DFT results

UPt (Cmcm), (001) surface, 4.0 Å film
functional: LDA
work function: 4.0 eV

Ba3Sr3Sn2O2 (#166)
functional: OFR2
volume: 29 Å³/atom

Ba3In2O4S2 (#139), (101) facet, 4.2 Å thick
functional: PBEsol
electron affinity: 3.8 eV

pyrochlore-type indium disilicate, platinum atom occupying an indium lattice site (PtIn), 1 of 8 replaced
functional: PBEsol
substitution energy: 4.3 eV

BaBi3 (Pm-3m), (311) surface, 7.6 Å film
functional: HSE06
work function: 3.5 eV

SrIr2B2 (#70), neutral vacant strontium site (VSr), 30-atom simulation cell
functional: GAM
density of states within about 0.4 eV of the Fermi level: 0.214 states/eV per atom

InGa4BAs6 (#115)
functional: HISS
theoretical widest gap near the Fermi level: 1.272 eV
theoretical gap between filled and empty levels: 1.272 eV

Mn2Fe5Co (#156)
functional: HSE06
density of states within about 0.4 eV of the Fermi level: 0.709 states/eV per atom